Computed values

Crystal; Symmetry; Theory; Phonon free energy F_ph(50 K) [meV atom⁻¹]; Phonon free energy F_ph(100 K) [meV atom⁻¹]; Phonon free energy F_ph(200 K) [meV atom⁻¹]; Phonon free energy F_ph(298 K) [meV atom⁻¹]; Phonon free energy F_ph(600 K) [meV atom⁻¹]; Phonon free energy F_ph(1000 K) [meV atom⁻¹]
In2MgN2; R-3m; DFT-r2SCAN; 53; 51; 39; 19; -81; -272